First-principles data

Crystal & Space group & Case & Functional & Net spin moment of the cell [μB] & Largest spin moment on one atom [μB] \\
\hline
LiSrTiH$_6$ & F-43m & platinum at the titanium position, 1/4 substitution & PBE & 4 & 0.838 \\